r2SCAN gives AgCo3 in #221 (at the lattice parameters of RhCo3) a calculated E_gap of 0.00 eV. HSE06 predicts that a sheet of MoTe2 has a calculated E_gap of 1.71 eV.